Computed values

Q: What does r2SCAN give for an O atom (bonded to 1 Ga and 2 Zn; 2.78 Å from the defect) at an O vacancy holding one H (charge -1; as H on metal; the missing O was bonded to 1 In, 1 Ga and 2 Zn; nearest metals Ga at 1.9 Å, In at 2.2 Å, Zn at 2.2 Å, Zn at 2.7 Å and Zn at 3.6 Å) in melt-quenched amorphous InGaZnO4 (quench rate 270 K/ps) (remark: not checked against measurements; a learned potential made the glass; it may ionize in a larger cell; metals trap two of the electrons, and in HSE06 such forms are almost never as stable as charge +1; without the cell's charged background, about 0.2 eV higher per unit of positive charge; with the core hole its sign may differ)?
A: The O 1s binding energy shift in the initial-state approximation, relative to the O mean in the pristine film is -0.69 eV and the initial-state O 1s core-level shift (CLS) from the same atom's binding energy in the pristine structure is -0.15 eV.